## amorphous Al$_{2}$O$_{3}$ with 7.2 F atoms/nm², C atom (bonded to O and 2 C; one of 2 alike) of intact adsorbed acetylacetone (enol), at a coverage of 0.90/nm²
r2SCAN ΔSCF on r2SCAN+rVV10 geometries results
remark: not checked against measurements; one small patch, and a learned potential made the glass; the surface is metastable, as it has a lower form; less sure, as electrons probably drifted into a level that the hole pulls down
ΔBE(C 1s) vs. C bound to O and 2 C in Hacac(g), with bonds of 1.25, 1.43 and 1.50 Å to heavy atoms: 1.07 eV
final-state (screening) part of the C 1s shift (relative to C bonded to O and 2 C in gaseous Hacac, 1.25, 1.43 and 1.50 Å from its heavy neighbours): -0.99 eV

## InGaZnO$_{4}$ in the amorphous state, In atom (bonded to 5 O and 1 H; to 6 O without the defect; 1.98 Å from the defect) at an O vacancy holding one H (charge +1; as H on metal; the missing O was bonded to 3 In and 1 Ga; nearest metals In at 2.2 Å, Ga at 2.3 Å, In at 2.3 Å, In at 2.7 Å and Ga at 3.6 Å)
LAK on r2SCAN geometries results
remark: such values missed their lab check, which had only other elements; a learned potential made the glass
¹¹⁵In nuclear quadrupole coupling constant (C_Q): 195 MHz

## a-In–Ga–Zn–O with cation ratio In:Ga:Zn = 2:2:1, In atom (bonded to 6 O; 2.67 Å from the defect) at interstitial H (charge -1; as a hydroxyl; nearest metals Ga at 2.3 Å, In at 2.6 Å, In at 2.7 Å, Ga at 2.7 Å and In at 2.9 Å)
LAK on r2SCAN geometries results
remark: such values missed their lab check, which had only other elements; a learned potential made the glass; the structure isn't a minimum in HSE06; metals trap two of the electrons, and in HSE06 such forms are almost never as stable as charge +1
¹¹⁵In nuclear quadrupole coupling constant (C_Q): 268 MHz

## bare monoclinic ZrO2(-111), F atom (bonded to Zr of the surface) of reacted ClF3 (split into ClF (on O and Zr) and 2 × F (on Zr)), coverage 0.75 per nm²
r2SCAN ΔSCF on r2SCAN+rVV10 geometries results
remark: its lab check passed, but had no case like this; other products may be lower
binding energy E$_{b}$ of the fluorine 1s level with respect to the vacuum level of the surface without adsorbates (calibrated to one measured line): 688.68 eV

## a-Si$_{3}$N$_{4}$ with 4.3 NH$_{2}$/nm² and 4.3 NH/nm², etch step (*N)2SiF2 + HCl(g) → (*N)SiClF2 + *NH (HCl breaking the Si-N back bond; once the site has reacted with 1 HF), reacting Si: initial d(Si-F) = 1.59, 1.61 Å, d(Si-N) = 1.73, 1.75 Å, 1.73 Å bond broken, 1.16 nm² supercell
r2SCAN+rVV10 results
remark: not checked against measurements; one patch of a glass that a learned potential made; one site of one small amorphous model; other bonds change too; the surface is metastable, as it has a lower form
ΔE$_{r}$ for the best of the sites examined (separated reactants to product): -0.88 eV

## alpha-SnO (P4/nmm), $\mathrm{Ar_{i}}$
DD-RSH-CAM results
remark: a lower state may be missing; this method missed its lab check
only thermodynamically stable charge state: 0.00 e

## dissociative electron attachment to gas-phase HfCl(OH)$_{2}$ yielding Cl⁻ and Hf(OH)$_{2}$
r2SCAN-D4//ωB97X-D3(BJ) results
remark: not checked against measurements
minimum energy thermochemically required for the reaction at 0 K: 2.08 eV

## amorphous In-Ga-Zn oxide (In:Ga:Zn = 1:3:2), O atom (bonded to 2 In and 1 Ga; to 2 In, 1 Ga and 1 Zn without the defect; 3.05 Å from the defect) at interstitial H (charge +1; as a hydroxyl; nearest metals Ga at 2.5 Å, Ga at 2.6 Å, In at 2.9 Å, In at 3.3 Å and Zn at 3.5 Å)
r2SCAN results
remark: not checked against measurements; a learned potential made the glass; without the cell's charged background, about 0.2 eV higher per unit of positive charge; with the core hole its sign may differ
initial-state O 1s core-level shift (CLS) from the mean O binding energy in the defect-free film: -0.08 eV
defect-induced initial-state shift in the O 1s binding energy of the same atom: -0.05 eV

## AlNi (Pm$\bar{3}$m), freestanding (100) thin film (t = 0.72 nm), thickness 5 atomic layers, two Al-terminated surfaces, plus an ordered top-side O adlayer, areal density 6.1 at./nm², T = 300 K, I ∥ [010]
r2SCAN results
remark: not checked against measurements
ballistic conductance per unit width: 7.66 G₀/nm
specific ballistic conductance G$_{b}$/A: 0.830 ×10¹⁵ S/m²
ballistic conductance per area normalized to the bulk value: 0.840
conductivity ratio σ/σ$_{bulk}$ assuming equal, constant relaxation times: 0.590

## CH$_{3}$Cl/γ-TiAl(110) (Al-terminated)
rev-vdW-DF2 results
remark: this method missed its lab check
E$_{ads}$ (negative if bound): -0.33 eV
formation energy relative to CH$_{4}$(g), HCl(g) and H$_{2}$(g): 0.51 eV

## C (Fd-3m), interstitial H
r2SCAN results
nearest-neighbor H-C distance (charge state +1): 1.15 Å

## Ru(0001)-p(2×2)-O (θ = 1/4, hcp sites), adsorbed product of the step NH3 → NH2* + H* (NH3 dissociates at a bond to H), at a coverage of 0.99/nm²
r2SCAN on r2SCAN+rVV10 geometries results
remark: the product may have lower forms
work function after adsorption: 4.82 eV

## SiH$_{2}$Cl$_{2}$* dissociation to SiH$_{2}$Cl* + Cl* at the (0001) surface of cobalt
harmonic transition-state theory on optB88-vdW//rev-vdW-DF2 results
remark: the same calculation in rev-vdW-DF2 missed its lab check on barriers; it probably has a faster way to split; only an estimate, as no saddle converged; a reactant or product has no intact minimum
log10 of the reverse reaction rate per site in s⁻¹ at unit coverages and 300 °C: -3.5

## the gas-phase dissociative ionization e⁻ + Ta(SiCl3)Cl4 → TaCl4 + SiCl3⁺ + 2 e⁻
ωB97M-V//ωB97X-D3(BJ) results
remark: not checked against measurements
minimum energy thermochemically required for the reaction at 0 K: 9.68 eV

## TaN (P$\bar{6}$m2), structure type WC, [2$\bar{1}$$\bar{1}$0] tensile test at a constant 8 GPa confining pressure, otherwise relaxed, stress and strain zeroed after hydrostatic loading
r2SCAN results
lateral strain normal to both the tensile axis and [0001] at 27.5% elongation: -10.1 %

## gas-phase reaction Al(N(CH3)2)2(dmap) → Al(CH3NCH2CH(CH3)O)(N(CH3)2)2 + CH3, dmap: 1-dimethylamino-2-propoxide
ωB97M(2)//PBE0-D3(BJ) results
remark: not checked against measurements
reaction enthalpy at 298 K: 332.0 kJ mol⁻¹